Simulation summary

Formula  Space group  Method  Volume [Å³/atom]
CeB2  P6/mmm  DFT-PBE  12.3
Ba3AsN  P63/m  DFT-HSE06  31.0
TlCo3TeO8  R-3m  r²SCAN+rVV10  14.6
Li3AlF6  P-31m  r²SCAN+U  9.4
MoB2O6  Pmn21  DFT-r2SCAN  12.3
Ca2NiOsO6  P21/c  DFT-r2SCAN  11.2
Re3O5Cl8  C2  r²SCAN+rVV10  20.4
Ba2TcO4  I4/mmm  DFT-HSE06  15.4